Computed values

| Crystal | Space group | Theory | Result |
|---|---|---|---|
| Ca2RuSn3 | P63/mmc | r2SCAN meta-GGA | ρ × λ (worst axis) 146 ×10⁻¹⁶ Ω m² |
| PdPt₄ | #71 | r2SCAN meta-GGA | ρ × λ (worst axis) 6.07 ×10⁻¹⁶ Ω m²; spin polarization of the current -1 % |
| Y₂MgGa | #123 | r2SCAN meta-GGA | ρ × λ (worst axis) 25.8 ×10⁻¹⁶ Ω m² |
| VPt₄ | #87 | r2SCAN meta-GGA | ρ × λ (worst axis) 12.1 ×10⁻¹⁶ Ω m² |
| Y₁₀Ga₃Bi₃ | #189 | r2SCAN meta-GGA | ρ × λ (worst axis) 62.7 ×10⁻¹⁶ Ω m²; spin polarization of the current 23 % |
| Mn₂Rh | #62 | r2SCAN meta-GGA | ρ × λ (worst axis) 30.1 ×10⁻¹⁶ Ω m² |
| Fe3Ga4 | C2/m | r2SCAN meta-GGA | ρ × λ (worst axis) 57.4 ×10⁻¹⁶ Ω m² |
| K₄Pu₃HfS₈ | #166 | r2SCAN+rVV10 | ρ × λ (worst axis) 364 ×10⁻¹⁶ Ω m²; spin polarization of the current 100 % |
| Ti₂SbTe₂ | #166 | r2SCAN+rVV10 | ρ × λ (worst axis) 143 ×10⁻¹⁶ Ω m² |
| Ba₃MgSn₃ | #12 | r2SCAN meta-GGA | ρ × λ (worst axis) 404 ×10⁻¹⁶ Ω m² |
| MgRh3Al2 | P-3m1 | r2SCAN meta-GGA | ρ × λ (worst axis) 19.5 ×10⁻¹⁶ Ω m² |
| Sr3Cu4Zn7 | C2/m | r2SCAN meta-GGA | ρ × λ (worst axis) 20.2 ×10⁻¹⁶ Ω m² |
| Mn2Fe3 | P4/mmm | r2SCAN meta-GGA | ρ × λ (worst axis) 29.7 ×10⁻¹⁶ Ω m²; spin polarization of the current 17 % |
| Hf₃CuGa₃ | #12 | r2SCAN meta-GGA | ρ × λ (worst axis) 22.8 ×10⁻¹⁶ Ω m² |
| Ni₂Cu₁₃ | #2 | r2SCAN meta-GGA | ρ × λ (worst axis) 9.12 ×10⁻¹⁶ Ω m² |
| Y₃AuGe₃ | #12 | r2SCAN meta-GGA | ρ × λ (worst axis) 69.7 ×10⁻¹⁶ Ω m² |
| BaSr₂Al | #123 | r2SCAN meta-GGA | ρ × λ (worst axis) 731 ×10⁻¹⁶ Ω m² |
| Sc6PtSn2 | P-62m | r2SCAN meta-GGA | ρ × λ (worst axis) 61.5 ×10⁻¹⁶ Ω m²; spin polarization of the current 15 % |
| Au₇In₂SnBi₂ | #12 | r2SCAN meta-GGA | ρ × λ (worst axis) 35.8 ×10⁻¹⁶ Ω m² |
| Y₂ZrTe₄ | #12 | r2SCAN+rVV10 | ρ × λ (worst axis) 121 ×10⁻¹⁶ Ω m² |
| Fe₂Ni₃Rh | #65 | r2SCAN meta-GGA | ρ × λ (worst axis) 11.6 ×10⁻¹⁶ Ω m²; spin polarization of the current 58 % |
| Y₈CuGe₅ | #82 | r2SCAN meta-GGA | ρ × λ (worst axis) 99.4 ×10⁻¹⁶ Ω m²; spin polarization of the current 25 % |
| Ca₂Ni₂GaC | #71 | r2SCAN meta-GGA | ρ × λ (worst axis) 57.4 ×10⁻¹⁶ Ω m² |
| MgCo₆AsP₃ | #38 | r2SCAN meta-GGA | ρ × λ (worst axis) 36.6 ×10⁻¹⁶ Ω m²; spin polarization of the current 53 % |